First-principles data

crystal & case & method & remark & result \\
\hline
cyclo[CH(SiH)CHCHCHCH] adsorbed on Ni/Si-terminated NiSi(010) (axes b < a < c) & - & rev-vdW-DF2 & - & net QTAIM charge on the adsorbate -1.06 e; work function shift on adsorption at 1 adsorbate per 1.16 nm² -0.63 eV; harmonic ν_max of the adsorbate 3095 cm^-1 \\
W(CO)6 adsorbed on bare anatase TiO2(101) & coverage 0.86 per nm², intact & r2SCAN+rVV10 & - & net atoms-in-molecules (Bader) charge on the adsorbate 0.01 e; adsorption-induced change in vacuum level, ΔE_vac -0.62 eV \\
AlCl3 adsorbed on Mo(110)-(2×1)-O with 0.5 ML O in threefold hollows & molecular adsorption, coverage 0.89 nm⁻² & r2SCAN+rVV10 & at best metastable, as a reacted form is lower in r2SCAN+rVV10 & net atoms-in-molecules (Bader) charge on the adsorbate 0.17 e; work function change upon adsorption 0.20 eV \\
atomic Cl adsorbed on hydroxylated monoclinic HfO2(-111), with 2.3 terminal OH, 2.3 bridging OH and 2.3 H2O per nm² & adsorbate density 0.76 nm^-2 & r2SCAN+rVV10 & - & net atoms-in-molecules (Bader) charge on the adsorbate -0.48 e; adsorption-induced change in vacuum level, ΔE_vac 0.21 eV; absolute value of the Hirshfeld magnetic moment on the adsorbate 0.34 μB \\
imidazole adsorbed on Ru(0001), with a quarter layer of O in hcp hollows (2×2) & coverage 0.99 per nm², intact & r2SCAN+rVV10 & - & net atoms-in-molecules (Bader) charge on the adsorbate 0.13 e; work function change upon adsorption -1.82 eV \\
Si(OEt)4 adsorbed on Si(100)-(2×1), with one OH and one H on each dimer, and every OH on the same side of the row & coverage 0.85 per nm², intact & r2SCAN+rVV10 & - & net atoms-in-molecules (Bader) charge on the adsorbate 0.03 e; adsorption-induced change in vacuum level, ΔE_vac -0.62 eV \\
Co/Si-terminated CoSi2(110) with adsorbed CH3CO & - & rev-vdW-DF2 & - & net QTAIM charge on the adsorbate -1.13 e; work function shift on adsorption at 1 adsorbate per 1.21 nm² -0.39 eV; harmonic ν_max of the adsorbate 3042 cm^-1 \\
Cl atom adsorbed on Rh(111) at a Cl precoverage of 4.0 nm⁻² & 1.01 nm² surface supercell & rev-vdW-DF2 & - & net QTAIM charge on the adsorbate -0.36 e; adsorption-induced work function change 0.13 eV; harmonic ν_max of the adsorbate 235 cm^-1 \\
SiMe3(OH) adsorbed on Ir(111), with a quarter layer of O in fcc hollows (2×2) & molecular adsorption, coverage 0.98 nm⁻² & r2SCAN+rVV10 & - & net atoms-in-molecules (Bader) charge on the adsorbate 0.13 e; work function change upon adsorption -1.09 eV \\
NH3/α-cristobalite SiO2(101), surface groups: 2.4 OSiMe3 nm⁻² + 2.4 OH nm⁻² & molecular adsorption, coverage 0.61 nm⁻² & r2SCAN+rVV10 & one of several forms of this termination & net atoms-in-molecules (Bader) charge on the adsorbate 0.07 e; adsorption-induced change in vacuum level, ΔE_vac -0.22 eV \\
Ta(CH3O)4 on Al-terminated Al3Ta(110) & - & rev-vdW-DF2 & - & net QTAIM charge on the adsorbate -1.69 e; work function shift on adsorption at 1 adsorbate per 1.4 nm² -1.30 eV; harmonic ν_max of the adsorbate 3000 cm^-1 \\
AlMe2Cl adsorbed on β-Si3N4(0001) with 6.0 Cl and 6.0 NH per nm² & molecular adsorption, coverage 0.67 nm⁻² & r2SCAN+rVV10 & at best metastable, as a reacted form is lower in r2SCAN+rVV10 & net atoms-in-molecules (Bader) charge on the adsorbate 0.01 e; adsorption-induced change in vacuum level, ΔE_vac 0.20 eV \\
GeH4 adsorbed on a freestanding graphene sheet & molecular adsorption, coverage 0.77 nm⁻² & r2SCAN+rVV10 & - & net atoms-in-molecules (Bader) charge on the adsorbate 0.00 e; work function change upon adsorption 0.03 eV \\
Si-terminated C49-TiSi2(021) slab (cell edges a < c < b) with adsorbed NH & - & rev-vdW-DF2 & - & net QTAIM charge on the adsorbate -1.29 e; work function shift on adsorption at 1 adsorbate per 1.36 nm² -0.18 eV; harmonic ν_max of the adsorbate 3432 cm^-1 \\
ZrCp(NMe2)3 adsorbed on amorphous InGaZnO4 with 6.9 OH per nm² & coverage 0.86 per nm², intact & r2SCAN+rVV10 & one small patch, and a learned potential made the glass; the surface is metastable, as it has a lower form; at best metastable, as a reacted form is lower in r2SCAN+rVV10 & net atoms-in-molecules (Bader) charge on the adsorbate 0.21 e; adsorption-induced change in vacuum level, ΔE_vac -0.87 eV \\
distorted cubic TaN(100), bare, with adsorbed MoO2Cl2 & molecular adsorption, coverage 0.65 nm⁻² & r2SCAN+rVV10 & the thin slab distorts; the surface is metastable, as it has a lower form & net atoms-in-molecules (Bader) charge on the adsorbate -1.94 e; work function change upon adsorption 0.72 eV \\